First-principles data

Crystal; Case; Method; Remark; ¹¹⁵In Fermi contact hyperfine coupling [MHz]; Principal value of A(¹¹⁵In) with the smallest magnitude [MHz]; ¹¹⁵In HFCC (intermediate-magnitude principal component) [MHz]; Principal value of A(¹¹⁵In) with the largest magnitude [MHz]
a-InGaZnO4 cooled at a rate of 270 × 10¹² K/s; "In atom (neighbours O at 2.05, 2.10, 2.10, 2.18 and 2.35 Å; H at 2.30 Å; nearest metal Zn at 3.15 Å; 2.3 Å from the defect) at interstitial H (charge 0; as H on metal; nearest metals Zn at 1.8 Å, Zn at 2.0 Å, In at 2.3 Å, Ga at 2.7 Å and Ga at 3.1 Å)"; HSE06 on r2SCAN geometries; "a learned potential made the glass; this method's Ga and In couplings were 30 to 70% too small in two measured radicals; the isotropic part lacks core polarization; this form is never the stable one in HSE06"; -138; -136; -136; -142